DFT results

| Compound | Case | Functional | Remark | E_seg at the most stable site vs. the same site type in bulk CoSi2 (negative if bound) [eV] |
|---|---|---|---|---|
| Ru substituted on the Co site at the CoSi2 (fluorite) Σ3 (112)[1-10] symmetric tilt boundary | GB solute coverage = 0.96 atoms nm⁻² | PBEsol | not checked against measurements | -0.95 |